With SG4, we obtain for CN2Nb2Ti2 (Imm2) a formation energy per atom of -1.2 eV per atom.
With DFT (PBEsol), we obtain for CoGa5Y (P4/mmm) a formation energy per atom of -0.5 eV per atom.